Computed values

cubic cadmium monosulfide in F-43m, Cd-site Rh (Rh(Cd)), in the growth that favours it most, with chemical potentials relative to the elements of -0.25 eV for Rh and -0.72 eV for Cd | r2SCAN with HSE06 band edges (remark: not checked against measurements) | defect formation energy of the +2 charge state for EF at the valence band edge 0.80 eV | defect formation energy of the +1 charge state for EF at the valence band edge 1.10 eV | defect formation energy of the 0 charge state for EF at the valence band edge 1.82 eV | defect formation energy of the -1 charge state for EF at the valence band edge 4.08 eV | formation energy (EF = Eg/2) 1.82 eV